vdW-DF3-opt2 gives FeB-type hafnium monosilicide (Pnma) a formation enthalpy of -0.81 eV atom⁻¹. In the lab, HfSi (Pnma) shows a formation enthalpy of -142.26 kJ/mol.